Q: What does r²SCAN give for a pair of Cl atoms, each substituting for Cu, in Cu (copper) (Fm-3m, no. 225) (108-site cell, d_pair = 3.19 Å, site-to-site distance 3.57 Å, 4 host neighbors in common)?
A: The displacement of Cl off the lattice site (the higher of its 2 distinct values) is 0.32 Å.